Calculated properties

C (space group Fd-3m), Mo on C's site, charge +1, spin 1/2, about C2v symmetry, nucleus: C with 4 C at 1.54 to 1.56 Å, 2.94 Å from the atom with the most spin, mean of 4 alike by HSE06 hybrid DFT -> isotropic ¹³C hyperfine coupling a 0.88 MHz, axial ¹³C hyperfine coupling b (A∥ = a + 2b) 0.78 MHz, net spin on the atom (in its Voronoi cell) 0.002 electrons
4H-silicon carbide (space group P6_3mc), magnesium substituting for silicon neighboring a silicon-on-carbon antisite, 4H polytype, charge +3, spin 1/2, on the quasi-cubic site of C and the quasi-cubic site of Si, about Cs symmetry, nucleus: C with 4 Si at 1.83 to 1.89 Å, 1.83 Å from the atom with the most spin, mean of 2 alike by r2SCAN on HSE06 geometries (remark: in a test radical the isotropic part was over 25% off the all-electron value) -> isotropic ¹³C hyperfine coupling a 18.1 MHz, axial ¹³C hyperfine coupling b (A∥ = a + 2b) 5.00 MHz